DFT results

According to SevenNet-l3i5 (machine-learned potential), FePt3Ni8 (P2/m) (+3% biaxial strain in the (100) plane, other dimensions held) has an E_strained − E_unstrained of 28.92 meV atom⁻¹ and a direction-averaged in-plane stress σip (positive for tension) of 11.78 GPa.
At the PBEsol level, BiSbO2Se (Cmmm) (-0.75% biaxial strain in the (001) plane) shows an E_strained − E_unstrained of 1.243 meV atom⁻¹ and a direction-averaged in-plane stress σip (positive for tension) of -1.408 GPa.
According to MACE-MPA-0 (machine-learned potential), triclinic Pb4Cu4TeSSe4 (P-1) (+2.4% biaxial strain in the (100) plane, other dimensions held) has an E_strained − E_unstrained of 6.763 meV atom⁻¹ and a direction-averaged in-plane stress σip (positive for tension) of 1.668 GPa.
According to PBEsol, trigonal LiTlTiF6 (P312) (+3% biaxial strain in the (0001) plane) has an E_strained − E_unstrained of 3.606 meV atom⁻¹ and a direction-averaged in-plane stress σip (positive for tension) of 1.509 GPa.